First-principles data

HSE06 ΔSCF on r2SCAN+rVV10 geometries run on amorphous SiO2 with 4.1 OH per nm², C atom (in C4H10OSi; bonded to 3 H and O) of the adsorbed product of the step O-H* + O-Si(nPr)(OMe)2* → (O)2Si(nPr)(OMe)* + MeOH (earlier: Si(nPr)(OMe)3 binds at O-H and loses OMe as MeOH), coverage 0.69 per nm² (remark: its lab check passed, but had no case like this; one small patch, and a learned potential made the glass; the surface is metastable, as it has a lower form; the product may have lower forms) finished: binding energy Eb of the carbon 1s level with respect to the vacuum level of the surface without adsorbates (calibrated to one measured line) = 292.52 eV